Computed values

- Cs2BeCrS4 [Fddd]: r2SCAN+rVV10 mean Bader basin volume (Cs) 37.8 Å³, mean Bader basin volume (Be) 2.0 Å³, mean Bader basin volume (Cr) 10.3 Å³, mean Bader basin volume (S) 34.4 Å³
- Pb2CoWO6 [C2/m]: r2SCAN+U mean Bader basin volume (Pb) 19.0 Å³, mean Bader basin volume (Co) 8.9 Å³, mean Bader basin volume (W) 8.4 Å³, mean Bader basin volume (O) 12.1 Å³
- Ca2Fe7O11 [C2/m]: r2SCAN+U mean Bader basin volume (Ca) 10.9 Å³, mean Bader basin volume (Fe) 8.3 Å³, mean Bader basin volume (O) 12.1 Å³
- Al4TiO8 [C2/m]: r2SCAN meta-GGA mean Bader basin volume (Al) 3.4 Å³, mean Bader basin volume (Ti) 6.7 Å³, mean Bader basin volume (O) 14.0 Å³
- La8RuAu5 [I-4]: r2SCAN meta-GGA mean Bader basin volume (La) 24.7 Å³, mean Bader basin volume (Ru) 30.1 Å³, mean Bader basin volume (Au) 35.3 Å³
- TiO [Pm]: r2SCAN+U mean Bader basin volume (Ti) 10.9 Å³, mean Bader basin volume (O) 10.3 Å³
- Sr4Fe3IrSi4 [Pm]: r2SCAN+rVV10 mean Bader basin volume (Sr) 25.3 Å³, mean Bader basin volume (Fe) 13.9 Å³, mean Bader basin volume (Ir) 24.4 Å³, mean Bader basin volume (Si) 29.5 Å³
- Sc2PdB6 [Pbam]: r2SCAN meta-GGA mean Bader basin volume (Sc) 9.5 Å³, mean Bader basin volume (Pd) 14.3 Å³, mean Bader basin volume (B) 9.1 Å³